Computed values

(benzene)(1,3-cyclohexadiene)ruthenium adsorbed on bare RuAl(110), molecular adsorption, coverage 1.00 nm⁻² by rev-vdW-DF2 (remark: the same calculation in r2SCAN+rVV10 missed its lab check; partly dissociated, with a bond stretched by over 18%; at best metastable, as a reacted form is lower in r2SCAN+rVV10) -> adsorption energy (negative if bound) -2.41 eV
a-Al2O3 slab with 7.2 surface OH per nm², 1,2-ethanedithiol adsorbed, 1.11 nm² periodic slab, gas held at 10 Pa by transition-state theory on HSE06-D3(BJ)//r2SCAN+rVV10 (remark: not checked against measurements; one patch of a glass that a learned potential made; the slab has a lower form) -> log10 of the equilibrium fractional coverage by the intact molecule, ignoring reactions (250 °C) -4.0
lead zirconate (PbZrO3) (space group Pbam), point defect Au_Zr by DFT-HSE06 -> distance from the Au atom to its nearest neighbour, O (charge +1) 2.00 Å, displacement of the Au atom from the lattice site (charge +1) 0.10 Å, distance from the Au atom to its nearest neighbour, O (charge -1) 2.01 Å, displacement of the Au atom from the lattice site (charge -1) 0.09 Å, distance from the Au atom to its nearest neighbour, O (charge -3) 2.00 Å, displacement of the Au atom from the lattice site (charge -3) 1.12 Å
α-quartz SiO2 (space group P3221), B on Si's site next to a vacancy of O, net spin 0 μB at charge +1 and 1 μB at charge 0, in a metastable form at charge +1 by DFT-HSE06 (remark: such values missed their lab check) -> relaxation energy (charge +1, from the geometry of charge 0) 2.23 eV, Huang Rhys factor (charge +1, from the geometry of charge 0) 57, effective phonon energy (charge +1, along the +1/0 configuration coordinate) 35 meV, relaxation energy (charge 0, from the geometry of charge +1) 2.84 eV, Huang Rhys factor (charge 0, from the geometry of charge +1) 52, effective phonon energy (charge 0, along the +1/0 configuration coordinate) 51 meV